H⁺ fragment ion production via e⁻ + TaH3 → TaH2 + H⁺ + 2e⁻ in the gas phase was studied in PBE0-D3(BJ)//ωB97X-D3(BJ) (remark: not checked against measurements; a ground state's spin is unsure), where its minimum energy thermochemically required for the reaction at 0 K equals 16.70 eV. WCp2H2 adsorbed on bare Cu(111) (coverage 1.14 per nm², intact) was studied in r2SCAN+rVV10, where its deformation energy of the surface equals 0.16 eV, its ΔE_def of the adsorbate equals 0.27 eV, its E_int between the deformed adsorbate and surface equals -1.78 eV and its nonlocal dispersion contribution to the adsorption energy equals -0.73 eV. Within ωB97M-V/SMD//B3LYP-D4, HF + GeH2F(GeH3) → GeHF2(GeH3) + H2 (in water) (non-ionized species at 1 mol·L⁻¹ in pure water, solvent not modeled explicitly) (remark: checked against only a few measurements; the continuum hydrates HF too weakly) is found to have a G(products) − G(reactants) at 25 °C of -44.1 kJ/mol and a ΔE_elec of reaction of -41.9 kJ/mol. Zr5Sb3Se (P63/mcm) (r2SCAN structure) was studied in HSE06 + Boltzmann transport with a constant mean free path (remark: the same calculation in r2SCAN missed its lab check), where its low-field Hall coefficient R0 for H ∥ a at T = 295 K equals -2.41 ×10⁻¹⁰ m³/C, its 295 K low-field ordinary Hall coefficient (B along c, electrons negative, holes positive) equals 10.9 ×10⁻¹⁰ m³/C and its directional mean of the ordinary Hall coefficient for ωcτ ≪ 1 at 295 K (RH < 0 for electrons) equals 2.02 ×10⁻¹⁰ m³/C. Within r2SCAN+rVV10, the HF adsorption complex on clean Ag(111) (undissociated, 0.87 molecules/nm²) is found to have a closest-contact distance between adsorbate F and surface Ag atoms not bonded to each other of 2.89 angstrom and a largest Δd(F-H) on adsorption of 0.013 angstrom. the dissociation of an isolated GeBrI2 molecule into GeI2 and Br⁻ upon capture of a free electron was studied in r2SCAN-D4//ωB97X-D3(BJ) (remark: not checked against measurements), where its minimum energy thermochemically required for the reaction at 0 K equals -1.46 eV. Cu diffusion by exchange with a vacancy in CoSi2 (Fm-3m) (occupying the Co lattice site, associated with a missing Co atom) was studied in RPBE on r2SCAN geometries (remark: not checked against measurements), where its solute–vacancy binding energy (positive = attractive) equals -0.02 eV. A surface Mo atom (bonded to 2 O and 10 Mo, and to F of the adsorbate; 1.1 Å below the adsorbate-free surface's top heavy atom) beside the adsorbed product of the step WF6 → WF5* + F* on Mo(110), with half a layer of O in threefold hollows (2×1) (coverage 0.89 per nm²) was studied in r2SCAN on r2SCAN+rVV10 geometries (remark: the product may have lower forms), where its Bader charge on Mo in the ground state equals 0.78 e and its net Bader charge of the core-ionized molybdenum atom, core-hole charge included equals 0.32 e. a Si DB backed by three Si atoms near the Si(001)/HfSiO4 interface (0.6 Å into the Si from interface 1, the upper (001) face of Si against HfSiO4, total charge 0, reaction: Si• + H2O → Si-OH + H) was studied in DFT-r2SCAN (remark: one path at one site in one model; the released atom ends up bonded, not free; an end point may not be fully relaxed; the path dips below its start; the reactants have a lower arrangement; not checked against measurements), where its initial-state energy on the reaction path, measured from the bare neutral dangling bond and isolated H2O equals -0.14 eV. Within r2SCAN-D4/SMD//B3LYP-D4 with 12 explicit outer waters, the aqueous equilibrium [Zr(C2H4NO2)(OH)3(H2O)] + C2H5NO2 ⇌ [Zr(C2H4NO2)2(OH)2(H2O)2] (ligand, in any protonation state: glycinate) (remark: not checked against measurements, and ωB97M-V/SMD's mean absolute error on binding constants is 1.8 log units) is found to have a log10 equilibrium constant (25 °C) of 3.1. Within optB88-vdW//rev-vdW-DF2, Ti(HN(CH3)2)N adsorbed on N/Ti-terminated TiN(100) (remark: the same calculation in rev-vdW-DF2 missed its lab check) is found to have a formation energy relative to Ti(s), CH4(g), NH3(g) and H2(g) of 1.28 eV. An S atom (bonded to 6 F) of intact adsorbed SF6 on hydroxylated monoclinic HfO2(-111), with 2.3 terminal OH and 2.3 bridging OH per nm² (coverage 0.76 per nm²) was studied in r2SCAN+rVV10, where its minimum bond distance r_min(S–F) equals 1.56 angstrom, its S-F bond length (max) equals 1.60 angstrom and its vertical offset Δz from the highest non-H atom of the pre-adsorption surface equals 1.9 angstrom. Within r2SCAN on PBEsol geometries, amorphous Cu65Al35 (melt-quenched) (remark: one sample is partly crystalline; a learned potential made the glass) is found to have an approximate relative weight of Cu states in the projected DOS at EF of 84 % and an approximate relative weight of Al states in the projected DOS at EF of 16 %. Within RPBE//rev-vdW-DF2, the reaction RuO(C6H6)* → Ru(C6H6)* + O* on Ru(10-15) (remark: a bond is so stretched that an adsorbate may be little more than its pieces; the barrier may be too low, as DFT didn't follow the whole path) is found to have a transition-state energy relative to the adsorbed reactant of 0.24 eV. An O atom (bonded to 1 In, 1 Ga and 1 Zn; 3.90 Å from the defect) at interstitial H (charge -1; as a hydroxyl; nearest metals Zn at 2.6 Å, In at 2.6 Å, In at 2.7 Å, Ga at 3.0 Å and In at 3.4 Å) in a-InGaZnO4 (cooling rate 270 K/ps) was studied in DFT-r2SCAN (remark: such values missed their lab check; a learned potential made the glass; metals trap two of the electrons, and in HSE06 such forms are almost never as stable as charge +1), where its nuclear quadrupole coupling constant C_Q of ¹⁷O equals 5.04 MHz and its asymmetry ηQ of the quadrupole coupling tensor equals 0.38. the Σ51 (551)[1-10] symmetric tilt grain boundary in CsCl-type NiAl was studied in DFT-PBEsol (remark: not checked against measurements; may depend on the cell's size), where its interfacial energy of the grain boundary equals 1.222 J/m^2.